r2SCAN+rVV10 run on hexagonal SrAg5 (0001) on top of cubic Si (111) finished: shortest distance across = 2.41 Å